Simulation summary

r2SCAN+D3(BJ) predicts that MoSTe in P63mc has a mass density of 6.693 g/cm^3, an average nearest-neighbour interatomic distance of 2.519 Å, an a of 3.346 Å, a c of 13.08 Å and an average distance from the Mo site to its 6 nearest neighbors of 2.566 Å. DFT-LDA gives Cd2SeTe in P3m1 a mass density of 5.946 g/cm^3, an average nearest-neighbour interatomic distance of 2.651 Å, an a of 4.394 Å, a c of 7.204 Å and an average distance from the Cd site to its 4 nearest neighbors of 2.697 Å. GGA-PBE gives cubic PbTiO3 in Pm-3m, cubic a mass density of 8.082 g/cm^3, an average nearest-neighbour interatomic distance of 2.146 Å, an a of 3.964 Å and an average distance from the Ti site to its 6 nearest neighbors of 1.982 Å. Experiment gives it a = 3.961 Å (cubic perovskite). Experiment gives PbTiO3 (P4mm) a density of 7.96 g/cm³. GGA-PBEsol predicts that orthorhombic Si2 Ta1 Ti1 in Pmc21, orthorhombic has a mass density of 8.035 g/cm^3, an average nearest-neighbour interatomic distance of 2.475 Å, an a of 3.687 Å, a lattice constant b of 4.975 Å, a c of 6.422 Å and an average distance from the Ta site to its 7 nearest neighbors of 2.619 Å. GGA-PBE predicts that cubic Co4 Ti1 W1 in F-43m, cubic (-1% uniaxial strain along [110]) has a mass density of 10.76 g/cm^3, an average nearest-neighbour interatomic distance of 2.457 Å, a shortest Ti–neighbor distance in the first coordination shell of 2.724 Å, a longest Ti–neighbour distance in the first coordination sphere of 2.867 Å and a strain averaged over the two transverse directions of 0.288 %. GGA-PBEsol gives orthorhombic Mo3 Si4 Zr1 in Pmm2, orthorhombic a mass density of 6.688 g/cm^3, an average nearest-neighbour interatomic distance of 2.543 Å, an a of 3.104 Å, a lattice constant b of 7.692 Å, a c of 5.111 Å and an average distance from the Mo site to its 10 nearest neighbors of 2.737 Å. GGA-PBEsol predicts that SrHg2CO in P3m1 has a mass density of 9.240 g/cm^3, an average nearest-neighbour interatomic distance of 2.329 Å, an a of 3.897 Å, a c of 7.061 Å and a mean first-shell distance ⟨R⟩ for the Hg site of 2.249 Å. r²SCAN predicts that tetragonal Ba1 Mg1 O6 Sn2 in P4/mmm, tetragonal has a mass density of 6.150 g/cm^3, an average nearest-neighbour interatomic distance of 2.191 Å, an a of 5.751 Å, a c of 4.041 Å and an average distance from the Mg site to its 12 nearest neighbors of 2.834 Å. GGA-PBE predicts that cubic H3 Y1 in Pm-3m, cubic has a mass density of 1.994 g/cm^3, an average nearest-neighbour interatomic distance of 2.123 Å, an a of 4.246 Å and an average distance from the H site to its 2 nearest neighbors of 2.123 Å. When H3 Y1 (hexagonal close-packed) is measured, the density is 3.946 g/cm³ (X-ray density). GGA-PBE predicts that tetragonal K1 O6 Sc1 Zr2 in P4/mmm, tetragonal has a mass density of 4.374 g/cm^3, an average nearest-neighbour interatomic distance of 2.198 Å, an a of 4.082 Å, a c of 8.258 Å and an average distance from the Zr site to its 6 nearest neighbors of 2.070 Å. GGA-PBE gives rhombohedral Pb1 S1 Se1 Zn1 in R3m, rhombohedral a mass density of 5.993 g/cm^3, an average nearest-neighbour interatomic distance of 2.504 Å, an a of 4.076 Å, a c of 22.17 Å and an average distance from the Zn site to its 4 nearest neighbors of 2.477 Å. GGA-PBE predicts that cubic Bi1 O3 Ru1 in Pm-3m, cubic has a mass density of 9.426 g/cm^3, an average nearest-neighbour interatomic distance of 2.155 Å, an a of 3.981 Å and an average distance from the Ru site to its 6 nearest neighbors of 1.990 Å.